We ran PBEsol + Boltzmann transport on L12 Al3Lu(111) with a flat, clean surface (1×1 lateral periodicity) (remark: the same calculation in r2SCAN missed its lab check on pure metals) and found that its degree of diffuse electron scattering, 1 - p (0 when purely specular) is 0.641, its resistivity increase due to surface scattering times film thickness, per surface, for thick films is 13.58 μΩ cm nm, its fraction of drift momentum lost in electron scattering, 1 - p, before relaxation (0 if specular) is 0.657 and its surface-scattering contribution to the resistivity–thickness product per surface, thick-film limit, for fully diffuse scattering (p = 0) is 21.19 μΩ cm nm. When bcc W(110) roughened by a half-monolayer strip of its own atoms between two straight steps (step-step distance approx. 12.9 Å, in-plane cell area 71 Å²) is calculated with r2SCAN + Boltzmann transport (remark: this method missed its lab check), the degree of diffuse electron scattering, 1 - p (0 when purely specular) is 0.512, the resistivity size-effect coefficient per surface, Δρ × t, thick-film limit, average over current directions is 7.44 μΩ cm nm, the thick-film resistivity increase times thickness per surface for current along [1-1-1], parallel to the steps is 5.34 μΩ cm nm and the (ρ − ρ_bulk)·t per surface of a thick film (current along [1-12], ⊥ steps) is 9.54 μΩ cm nm. When Ti adatom on bcc Mo(110), one per surface cell (surface cell area 112 Å²) is calculated with PBEsol + Boltzmann transport (remark: the same calculation in r2SCAN missed its lab check), the degree of diffuse electron scattering, 1 - p (0 when purely specular) is 0.435, the resistivity size-effect coefficient per surface, Δρ × t, thick-film limit, average over current directions is 4.46 μΩ cm nm, the resistivity size-effect coefficient per surface, Δρ × t, thick-film limit, transport along [001] is 4.99 μΩ cm nm, the resistivity size-effect coefficient per surface, Δρ × t, thick-film limit, transport along [1-10] is 3.93 μΩ cm nm, the defect cross-section for diffuse scattering is 36.7 Å² and the surface-defect resistivity increase times thickness, referred to the clean surface, per 1 nm⁻² of defects is 3.77 μΩ cm nm. When the (100) surface of CsCl-type NiAl with one H atom per periodic cell adsorbed on its terminating Al plane (surface cell area 131 Å²) is calculated with LAK + Boltzmann transport (remark: the same calculation in r2SCAN missed its lab check on pure metals), the degree of diffuse electron scattering, 1 - p (0 when purely specular) is 0.055, the resistivity increase due to surface scattering times film thickness, per surface, for thick films is 0.62 μΩ cm nm, the defect cross-section for diffuse scattering is 4.4 Å² and the surface-defect resistivity increase times thickness, referred to the clean surface, per 1 nm⁻² of defects is 0.50 μΩ cm nm. We ran r2SCAN + Boltzmann transport on face-centered cubic Al(111) with randomly deposited, annealed O at an areal density of 16.3 atoms/nm² (2-sample average, 111 Å² lateral cell) (remark: this method missed its lab check) and found that its degree of diffuse electron scattering, 1 - p (0 when purely specular) is 0.825 and its resistivity increase due to surface scattering times film thickness, per surface, for thick films is 7.81 μΩ cm nm. When P-3m1 Pt2Al3(01-12) with one adsorbed F atom per cell (surface cell area 151 Å²) is calculated with PBEsol + Boltzmann transport (remark: the same calculation in r2SCAN missed its lab check on pure metals), the degree of diffuse electron scattering, 1 - p (0 when purely specular) is 0.536, the resistivity size-effect coefficient per surface, Δρ × t, thick-film limit, average over current directions is 15.33 μΩ cm nm, the resistivity size-effect coefficient per surface, Δρ × t, thick-film limit, transport along [2-1-10] is 4.30 μΩ cm nm, the resistivity size-effect coefficient per surface, Δρ × t, thick-film limit, transport along [01-1-1] is 26.69 μΩ cm nm, the defect cross-section for diffuse scattering is 3.1 Å² and the surface-defect resistivity increase times thickness, referred to the clean surface, per 1 nm⁻² of defects is 0.90 μΩ cm nm. We ran LAK + Boltzmann transport on Si-terminated fluorite CoSi2(111) under a thin melt-quenched SiC layer (layer of 44 atoms per nm², mean of 2 samples, cut with its top layer 0.77 Å above the next (Co) layer, 147 Å² surface cell) (remark: the same calculation in r2SCAN missed its lab check on pure metals; a learned potential made the layer) and found that its degree of diffuse electron scattering, 1 - p (0 when purely specular) is 0.822 and its resistivity increase due to surface scattering times film thickness, per surface, for thick films is 15.66 μΩ cm nm. We ran r2SCAN + Boltzmann transport on Si-terminated C49 ZrSi2(110) with a flat, clean surface (cut with its top layer 0.52 Å above the next (Zr) layer, primitive surface cell) (remark: this method missed its lab check on pure metals; a lower electronic state was found but not used) and found that its degree of diffuse electron scattering, 1 - p (0 when purely specular) is 0.709, its resistivity size-effect coefficient per surface, Δρ × t, thick-film limit, average over current directions is 40.36 μΩ cm nm, its resistivity size-effect coefficient per surface, Δρ × t, thick-film limit, transport along [001] is 22.84 μΩ cm nm, its resistivity size-effect coefficient per surface, Δρ × t, thick-film limit, transport along [1-10] is 58.05 μΩ cm nm, its fraction of drift momentum lost in electron scattering, 1 - p, before relaxation (0 if specular) is 0.686 and its surface-scattering contribution to the resistivity–thickness product per surface, thick-film limit, for fully diffuse scattering (p = 0) is 56.89 μΩ cm nm. When hcp Ru(11-20) roughened by a two-layer-high mound of about one monolayer of its own atoms (80 Å² surface cell) is calculated with r2SCAN + Boltzmann transport (remark: this method missed its lab check), the degree of diffuse electron scattering, 1 - p (0 when purely specular) is 0.808, the resistivity size-effect coefficient per surface, Δρ × t, thick-film limit, average over current directions is 6.22 μΩ cm nm, the resistivity size-effect coefficient per surface, Δρ × t, thick-film limit, transport along [0001] is 3.64 μΩ cm nm and the resistivity size-effect coefficient per surface, Δρ × t, thick-film limit, transport along [1-100] is 8.81 μΩ cm nm. When P21/m AuAl(010) roughened by 0.5 monolayer of its own atoms on random lattice sites (mean of 2 samples, 160 Å² surface cell, cell with β = 92°) is calculated with PBEsol with spin–orbit coupling + Boltzmann transport (remark: the same calculation in r2SCAN missed its lab check on pure metals; a wider cell would probably scatter more), the degree of diffuse electron scattering, 1 - p (0 when purely specular) is 0.703, the resistivity size-effect coefficient per surface, Δρ × t, thick-film limit, average over current directions is 14.74 μΩ cm nm, the resistivity size-effect coefficient per surface, Δρ × t, thick-film limit, transport along [100] is 18.77 μΩ cm nm and the added resistivity times thickness per surface of a thick film (current perpendicular to [100]) is 10.71 μΩ cm nm. We ran LAK + Boltzmann transport on fcc Cu(111) under a thin melt-quenched Ta layer (layer of 26 atoms per nm², mean of 2 samples, 89 Å² surface cell) (remark: the same calculation in r2SCAN missed its lab check; a learned potential made the layer; so thin a layer can crystallize, which makes the result depend on the cell) and found that its degree of diffuse electron scattering, 1 - p (0 when purely specular) is 0.847 and its resistivity increase due to surface scattering times film thickness, per surface, for thick films is 9.94 μΩ cm nm. We ran PBEsol + Boltzmann transport on Si-terminated C54 TiSi2(010) with a flat, clean surface (cut with its top layer 0.72 Å above the next (Ti) layer, primitive surface cell, with a the shortest axis and c the longest) (remark: the same calculation in r2SCAN missed its lab check on pure metals; the bare face reconstructs in a wider cell) and found that its degree of diffuse electron scattering, 1 - p (0 when purely specular) is 0.250, its resistivity size-effect coefficient per surface, Δρ × t, thick-film limit, average over current directions is 4.85 μΩ cm nm, its resistivity size-effect coefficient per surface, Δρ × t, thick-film limit, transport along [100] is 1.73 μΩ cm nm, its resistivity size-effect coefficient per surface, Δρ × t, thick-film limit, transport along [001] is 8.01 μΩ cm nm, its fraction of drift momentum lost in electron scattering, 1 - p, before relaxation (0 if specular) is 0.171 and its surface-scattering contribution to the resistivity–thickness product per surface, thick-film limit, for fully diffuse scattering (p = 0) is 19.38 μΩ cm nm. We ran r2SCAN + Boltzmann transport on bcc Mo(111) under a thin melt-quenched TiN layer (layer of 44 atoms per nm², mean of 2 samples, 155 Å² surface cell) (remark: this method missed its lab check; a learned potential made the layer; so thin a layer can crystallize, which makes the result depend on the cell; a lower electronic state was found but not used) and found that its degree of diffuse electron scattering, 1 - p (0 when purely specular) is 0.779 and its resistivity increase due to surface scattering times film thickness, per surface, for thick films is 9.00 μΩ cm nm. We ran LAK + Boltzmann transport on Al-terminated D022 Al3Ti(001) with a flat, clean surface (1×1 lateral periodicity) (remark: the same calculation in r2SCAN missed its lab check on pure metals) and found that its degree of diffuse electron scattering, 1 - p (0 when purely specular) is 0.228, its resistivity increase due to surface scattering times film thickness, per surface, for thick films is 5.46 μΩ cm nm, its fraction of drift momentum lost in electron scattering, 1 - p, before relaxation (0 if specular) is 0.236 and its surface-scattering contribution to the resistivity–thickness product per surface, thick-film limit, for fully diffuse scattering (p = 0) is 23.98 μΩ cm nm. We ran r2SCAN + Boltzmann transport on Si-terminated R-3m CaSi2(10-11) with a flat, clean surface (cut with its top layer 1.02 Å above the next (Si) layer, primitive surface cell) (remark: this method missed its lab check on pure metals) and found that its degree of diffuse electron scattering, 1 - p (0 when purely specular) is 0.361, its resistivity size-effect coefficient per surface, Δρ × t, thick-film limit, average over current directions is 35.05 μΩ cm nm, its resistivity size-effect coefficient per surface, Δρ × t, thick-film limit, transport along [1-210] is 39.42 μΩ cm nm, its resistivity size-effect coefficient per surface, Δρ × t, thick-film limit, transport along [10-1-2] is 30.34 μΩ cm nm, its fraction of drift momentum lost in electron scattering, 1 - p, before relaxation (0 if specular) is 0.263 and its surface-scattering contribution to the resistivity–thickness product per surface, thick-film limit, for fully diffuse scattering (p = 0) is 97.14 μΩ cm nm. When fcc Ir(111) roughened by a two-layer-high mound of about one monolayer of its own atoms (surface cell area 102 Å²) is calculated with PBEsol with spin–orbit coupling + Boltzmann transport (remark: the same calculation in r2SCAN missed its lab check), the degree of diffuse electron scattering, 1 - p (0 when purely specular) is 0.881 and the resistivity increase due to surface scattering times film thickness, per surface, for thick films is 5.49 μΩ cm nm. When MnP-structured PtSi(010) with a thin Al2O3 capping layer made by melt-quenching (49 atoms/nm² layer, averaged over 2 samples, 134 Å² surface cell) is calculated with PBEsol + Boltzmann transport (remark: the same calculation in r2SCAN missed its lab check on pure metals; a learned potential made the layer), the degree of diffuse electron scattering, 1 - p (0 when purely specular) is 0.820, the resistivity size-effect coefficient per surface, Δρ × t, thick-film limit, average over current directions is 24.55 μΩ cm nm, the resistivity size-effect coefficient per surface, Δρ × t, thick-film limit, transport along [100] is 23.65 μΩ cm nm and the resistivity size-effect coefficient per surface, Δρ × t, thick-film limit, transport along [001] is 25.45 μΩ cm nm. We ran PBEsol + Boltzmann transport on (111)-oriented fluorite-phase CoSi2, terminated by Si, with nitrogen deposited at random positions (6.8 at./nm²) and annealed (average of 2 samples, as-cut top layer 0.77 Å above the next (Co) layer, surface cell area 147 Å²) (remark: the same calculation in r2SCAN missed its lab check on pure metals; some of the deposited atoms didn't stay) and found that its degree of diffuse electron scattering, 1 - p (0 when purely specular) is 0.722 and its resistivity increase due to surface scattering times film thickness, per surface, for thick films is 13.42 μΩ cm nm. When fcc-Rh(111) + 1 C adatom/cell (surface cell area 100 Å²) is calculated with r2SCAN + Boltzmann transport (remark: this method missed its lab check), the degree of diffuse electron scattering, 1 - p (0 when purely specular) is 0.784, the resistivity increase due to surface scattering times film thickness, per surface, for thick films is 4.06 μΩ cm nm, the defect cross-section for diffuse scattering is 15.0 Å² and the surface-defect resistivity increase times thickness, referred to the clean surface, per 1 nm⁻² of defects is 0.78 μΩ cm nm. We ran PBEsol + Boltzmann transport on MnP-structured NiSi(010) with 1 Ni adatom/cell (surface cell area 114 Å²) (remark: the same calculation in r2SCAN missed its lab check on pure metals) and found that its degree of diffuse electron scattering, 1 - p (0 when purely specular) is 0.582, its resistivity size-effect coefficient per surface, Δρ × t, thick-film limit, average over current directions is 12.66 μΩ cm nm, its resistivity size-effect coefficient per surface, Δρ × t, thick-film limit, transport along [100] is 10.43 μΩ cm nm, its resistivity size-effect coefficient per surface, Δρ × t, thick-film limit, transport along [001] is 14.90 μΩ cm nm, its defect cross-section for diffuse scattering is 21.5 Å² and its surface-defect resistivity increase times thickness, referred to the clean surface, per 1 nm⁻² of defects is 4.67 μΩ cm nm. When pristine Si-terminated (001) surface of C11b MoSi2 (cleaved so that the top layer lies 1.29 Å above the next layer, (Mo), 1×1 cell) is calculated with PBEsol + Boltzmann transport (remark: the same calculation in r2SCAN missed its lab check on pure metals), the degree of diffuse electron scattering, 1 - p (0 when purely specular) is 0.000, the resistivity increase due to surface scattering times film thickness, per surface, for thick films is 0.01 μΩ cm nm, the fraction of drift momentum lost in electron scattering, 1 - p, before relaxation (0 if specular) is 0.000 and the surface-scattering contribution to the resistivity–thickness product per surface, thick-film limit, for fully diffuse scattering (p = 0) is 58.18 μΩ cm nm. We ran PBEsol + Boltzmann transport on D019 Al3Y(0001) with one adsorbed H atom per cell (surface cell area 137 Å²) (remark: the same calculation in r2SCAN missed its lab check on pure metals) and found that its degree of diffuse electron scattering, 1 - p (0 when purely specular) is 0.498, its resistivity increase due to surface scattering times film thickness, per surface, for thick films is 30.37 μΩ cm nm, its defect cross-section for diffuse scattering is 22.7 Å² and its surface-defect resistivity increase times thickness, referred to the clean surface, per 1 nm⁻² of defects is 13.81 μΩ cm nm. When fcc Cu(100) with one adsorbed Ta atom per cell (102 Å² surface cell) is calculated with LAK + Boltzmann transport (remark: the same calculation in r2SCAN missed its lab check), the degree of diffuse electron scattering, 1 - p (0 when purely specular) is 0.665, the resistivity increase due to surface scattering times film thickness, per surface, for thick films is 7.59 μΩ cm nm, the defect cross-section for diffuse scattering is 67.3 Å² and the surface-defect resistivity increase times thickness, referred to the clean surface, per 1 nm⁻² of defects is 7.68 μΩ cm nm. When Al-terminated θ-CuAl2(110) with one surface Al vacancy per cell (cut with its top layer 1.35 Å above the next (Al) layer, termination variant 1, 163 Å² surface cell) is calculated with PBEsol + Boltzmann transport (remark: the same calculation in r2SCAN missed its lab check on pure metals), the degree of diffuse electron scattering, 1 - p (0 when purely specular) is 0.590, the resistivity size-effect coefficient per surface, Δρ × t, thick-film limit, average over current directions is 7.36 μΩ cm nm, the resistivity size-effect coefficient per surface, Δρ × t, thick-film limit, transport along [001] is 6.17 μΩ cm nm, the resistivity size-effect coefficient per surface, Δρ × t, thick-film limit, transport along [1-10] is 8.57 μΩ cm nm, the defect cross-section for diffuse scattering is 34.7 Å² and the surface-defect resistivity increase times thickness, referred to the clean surface, per 1 nm⁻² of defects is 4.34 μΩ cm nm. We ran PBEsol + Boltzmann transport on TaN/Mo(211) interface with a thin melt-quenched TaN layer on bcc Mo (44 atoms/nm² layer, averaged over 2 samples, 146 Å² surface cell) (remark: the same calculation in r2SCAN missed its lab check; a learned potential made the layer) and found that its degree of diffuse electron scattering, 1 - p (0 when purely specular) is 0.782, its resistivity size-effect coefficient per surface, Δρ × t, thick-film limit, average over current directions is 8.71 μΩ cm nm, its resistivity size-effect coefficient per surface, Δρ × t, thick-film limit, transport along [1-1-1] is 7.97 μΩ cm nm and its resistivity size-effect coefficient per surface, Δρ × t, thick-film limit, transport along [01-1] is 9.46 μΩ cm nm. We ran PBEsol with spin–orbit coupling + Boltzmann transport on IrAl(110) (CsCl structure) roughened with 0.75 ML of native adatoms randomly placed on lattice sites (2-sample average, 101 Å² lateral cell) (remark: the same calculation in r2SCAN missed its lab check on pure metals; a wider cell would probably scatter more) and found that its degree of diffuse electron scattering, 1 - p (0 when purely specular) is 0.463, its resistivity size-effect coefficient per surface, Δρ × t, thick-film limit, average over current directions is 20.07 μΩ cm nm, its resistivity size-effect coefficient per surface, Δρ × t, thick-film limit, transport along [001] is 17.39 μΩ cm nm and its resistivity size-effect coefficient per surface, Δρ × t, thick-film limit, transport along [1-10] is 22.66 μΩ cm nm. When hcp Ru(0001) with a thin SiC capping layer generated by melt-quench (43 atoms/nm² layer, averaged over 2 samples, 101 Å² surface cell) is calculated with r2SCAN + Boltzmann transport (remark: this method missed its lab check; a learned potential made the layer), the degree of diffuse electron scattering, 1 - p (0 when purely specular) is 0.613 and the resistivity increase due to surface scattering times film thickness, per surface, for thick films is 4.38 μΩ cm nm. We ran r2SCAN + Boltzmann transport on CsCl-type RuSi(110) under a thin melt-quenched SiO2 layer (layer of 37 atoms per nm², mean of 2 samples, 96 Å² surface cell) (remark: this method missed its lab check on pure metals; a learned potential made the layer; a wider cell would probably scatter more) and found that its degree of diffuse electron scattering, 1 - p (0 when purely specular) is 0.529, its resistivity size-effect coefficient per surface, Δρ × t, thick-film limit, average over current directions is 17.36 μΩ cm nm, its resistivity size-effect coefficient per surface, Δρ × t, thick-film limit, transport along [001] is 14.46 μΩ cm nm and its resistivity size-effect coefficient per surface, Δρ × t, thick-film limit, transport along [1-10] is 20.36 μΩ cm nm. We ran LAK + Boltzmann transport on fcc Ir(111) capped with a thin melt-quenched Si3N4 layer (48 atoms/nm² layer, averaged over 2 samples, 102 Å² surface cell) (remark: the same calculation in r2SCAN missed its lab check; a learned potential made the layer) and found that its degree of diffuse electron scattering, 1 - p (0 when purely specular) is 0.813 and its resistivity increase due to surface scattering times film thickness, per surface, for thick films is 4.81 μΩ cm nm. We ran r2SCAN + Boltzmann transport on fcc Rh(100) capped with a thin melt-quenched Al2O3 layer (52 atoms/nm² layer, averaged over 2 samples, 116 Å² surface cell) (remark: this method missed its lab check; a learned potential made the layer) and found that its degree of diffuse electron scattering, 1 - p (0 when purely specular) is 0.701 and its resistivity increase due to surface scattering times film thickness, per surface, for thick films is 4.67 μΩ cm nm. When Al-terminated P6322 Al5W(10-10) with a flat, clean surface (primitive surface cell) is calculated with r2SCAN + Boltzmann transport (remark: this method missed its lab check on pure metals), the degree of diffuse electron scattering, 1 - p (0 when purely specular) is 0.414, the resistivity size-effect coefficient per surface, Δρ × t, thick-film limit, average over current directions is 21.69 μΩ cm nm, the resistivity size-effect coefficient per surface, Δρ × t, thick-film limit, transport along [1-210] is 11.03 μΩ cm nm, the resistivity size-effect coefficient per surface, Δρ × t, thick-film limit, transport along [0001] is 32.57 μΩ cm nm, the fraction of drift momentum lost in electron scattering, 1 - p, before relaxation (0 if specular) is 0.426 and the surface-scattering contribution to the resistivity–thickness product per surface, thick-film limit, for fully diffuse scattering (p = 0) is 52.37 μΩ cm nm. We ran r2SCAN + Boltzmann transport on CsCl-type RuAl(110) with one surface Ru vacancy per cell (surface cell area 101 Å²) (remark: this method missed its lab check on pure metals) and found that its degree of diffuse electron scattering, 1 - p (0 when purely specular) is 0.663, its resistivity size-effect coefficient per surface, Δρ × t, thick-film limit, average over current directions is 7.23 μΩ cm nm, its resistivity size-effect coefficient per surface, Δρ × t, thick-film limit, transport along [001] is 3.27 μΩ cm nm, its resistivity size-effect coefficient per surface, Δρ × t, thick-film limit, transport along [1-10] is 11.19 μΩ cm nm, its defect cross-section for diffuse scattering is 25.3 Å² and its surface-defect resistivity increase times thickness, referred to the clean surface, per 1 nm⁻² of defects is 2.76 μΩ cm nm.